DFT results

Within r2SCAN+U, Ag3Mn(PO4)2 (space group P-1) is found to have an elastic constant (C45) of 3.1 GPa, an elastic constant (C46) of -7.4 GPa and an elastic constant (C56) of 7.7 GPa. triclinic C18H18N2 (space group P-1, triclinic) was studied in r2SCAN+rVV10, where its elastic constant (C11) equals 16.8 GPa, its elastic constant (C12) equals 12.5 GPa, its elastic constant (C13) equals 11.0 GPa, its elastic constant (C22) equals 18.4 GPa, its elastic constant (C23) equals 8.7 GPa and its elastic constant (C33) equals 16.4 GPa. Within r2SCAN+U, rhombohedral MnTi3Sn2(PO4)6 (space group R3, rhombohedral) is found to have an elastic constant (C15) of -3.4 GPa. monoclinic Cr3RhAs4 (space group P2/m, monoclinic) was studied in DFT-r2SCAN, where its elastic constant (C44) equals 42.2 GPa, its elastic constant (C55) equals 88.3 GPa, its elastic constant (C66) equals 87.1 GPa, its elastic constant (C15) equals 0.1 GPa, its elastic constant (C25) equals -4.1 GPa and its elastic constant (C35) equals 5.3 GPa. Within DFT-r2SCAN, tetragonal CaMgAgGa2 (space group I-4m2, tetragonal) (remark: elastically unstable) is found to have an elastic constant (C11) of 42.2 GPa, an elastic constant (C12) of 74.7 GPa, an elastic constant (C13) of 47.6 GPa, an elastic constant (C33) of 97.0 GPa, an elastic constant (C44) of 37.0 GPa and an elastic constant (C66) of 38.4 GPa. Within DFT-r2SCAN, orthorhombic V3PN (space group Cmcm, orthorhombic) is found to have an elastic constant (C44) of 83.0 GPa, an elastic constant (C55) of 171 GPa and an elastic constant (C66) of 163 GPa. Within DFT-r2SCAN, WCrB2 (space group Amm2) is found to have an elastic constant (C11) of 557 GPa, an elastic constant (C12) of 173 GPa, an elastic constant (C13) of 158 GPa, an elastic constant (C22) of 510 GPa, an elastic constant (C23) of 184 GPa and an elastic constant (C33) of 539 GPa. La10Si3Sb3 (space group P-62m) was studied in DFT-r2SCAN, where its elastic constant (C11) equals 100 GPa, its elastic constant (C12) equals 41.4 GPa, its elastic constant (C13) equals 29.2 GPa, its elastic constant (C33) equals 78.4 GPa and its elastic constant (C44) equals 27.2 GPa. Within DFT-r2SCAN, monoclinic BiRuO4 (space group P2_1/c, monoclinic) (remark: elastically unstable) is found to have an elastic constant (C44) of 85.1 GPa, an elastic constant (C55) of 31.4 GPa, an elastic constant (C66) of -21.4 GPa, an elastic constant (C15) of -8.0 GPa, an elastic constant (C25) of 2.0 GPa and an elastic constant (C35) of -6.2 GPa. triclinic K2B4O5(OH)4·H2O (space group P-1, triclinic) was studied in DFT-r2SCAN, where its elastic constant (C45) equals 1.8 GPa, its elastic constant (C46) equals -4.8 GPa and its elastic constant (C56) equals -3.0 GPa. Within r2SCAN+rVV10, monoclinic Ga3AsTe3 (space group Cm, monoclinic) is found to have an elastic constant (C46) of 5.6 GPa. Within r2SCAN+U, Ba3NiSn2O9 (space group P-3m1) is found to have an elastic constant (C11) of 238 GPa, an elastic constant (C12) of 61.9 GPa, an elastic constant (C13) of 50.5 GPa, an elastic constant (C33) of 209 GPa, an elastic constant (C44) of 72.2 GPa and an elastic constant (C14) of 2.2 GPa. Within DFT-r2SCAN, orthorhombic Sr2Cu3 (space group Cmcm, orthorhombic) is found to have an elastic constant (C44) of 21.6 GPa, an elastic constant (C55) of 23.1 GPa and an elastic constant (C66) of 23.1 GPa. Within r2SCAN+rVV10, BaAgAuSiTe4 (space group C2) (remark: elastically unstable) is found to have an elastic constant (C44) of 8.9 GPa, an elastic constant (C55) of 11.0 GPa, an elastic constant (C66) of 5.0 GPa, an elastic constant (C15) of -13.2 GPa, an elastic constant (C25) of 0.3 GPa and an elastic constant (C35) of -9.8 GPa. tetragonal Sc5Ni4Rh (space group P4/mmm, tetragonal) was studied in DFT-r2SCAN, where its elastic constant (C11) equals 194 GPa, its elastic constant (C12) equals 88.2 GPa, its elastic constant (C13) equals 87.4 GPa, its elastic constant (C33) equals 192 GPa, its elastic constant (C44) equals 52.8 GPa and its elastic constant (C66) equals 50.6 GPa. monoclinic SrNi2Sn2 (space group C2/m, monoclinic) was studied in DFT-r2SCAN (remark: elastically unstable), where its elastic constant (C44) equals 16.5 GPa, its elastic constant (C55) equals 31.9 GPa, its elastic constant (C66) equals -5.7 GPa, its elastic constant (C15) equals 4.9 GPa, its elastic constant (C25) equals -12.0 GPa and its elastic constant (C35) equals 0.3 GPa. tetragonal Sr8SnBi5 (space group I-4, tetragonal) was studied in r2SCAN+rVV10, where its elastic constant (C16) equals -1.8 GPa. Within DFT-r2SCAN, trigonal Ba6PdPtIn (space group P312, trigonal) is found to have an elastic constant (C11) of 30.0 GPa, an elastic constant (C12) of 14.3 GPa, an elastic constant (C13) of 12.6 GPa, an elastic constant (C33) of 23.5 GPa, an elastic constant (C44) of 8.3 GPa and an elastic constant (C15) of -2.7 GPa. Within DFT-r2SCAN, orthorhombic Sc4AgAl3 (space group Pmmm, orthorhombic) is found to have an elastic constant (C44) of 12.7 GPa, an elastic constant (C55) of 78.1 GPa and an elastic constant (C66) of 82.5 GPa. Within r2SCAN+rVV10, La4PtPS2 (space group P2/m) is found to have an elastic constant (C44) of 43.5 GPa, an elastic constant (C55) of 26.9 GPa, an elastic constant (C66) of 36.3 GPa, an elastic constant (C15) of 0.5 GPa, an elastic constant (C25) of 2.7 GPa and an elastic constant (C35) of 2.2 GPa. monoclinic Ta6CoRu5 (space group C2/m, monoclinic) was studied in DFT-r2SCAN, where its elastic constant (C46) equals -2.4 GPa. Within r2SCAN+rVV10, monoclinic MgAl2Cl8 (space group C2/c, monoclinic) is found to have an elastic constant (C46) of -3.3 GPa. Within r2SCAN+U, orthorhombic LiLa4NiO8 (space group Cmmm, orthorhombic) is found to have an elastic constant (C44) of 82.5 GPa, an elastic constant (C55) of 101 GPa and an elastic constant (C66) of 83.1 GPa. Within DFT-r2SCAN, monoclinic Zr6As2S (space group C2/m, monoclinic) is found to have an elastic constant (C11) of 140 GPa, an elastic constant (C12) of 119 GPa, an elastic constant (C13) of 94.4 GPa, an elastic constant (C22) of 201 GPa, an elastic constant (C23) of 90.0 GPa and an elastic constant (C33) of 225 GPa.